{"compound": "UO2Cl2", "space_group": "I4122", "method": "r2SCAN+U", "ΔH_f [eV/atom]": -2.5, "experimental value": "UO2Cl2 (Pnma): formation enthalpy = -302.9 kcal/mol (298 K)"}
{"compound": "Ba2BiNbO6", "space_group": "R-3, rhombohedral", "system": "ISPIN = 1", "method": "r2SCAN", "ΔH_f [eV/atom]": -2.7}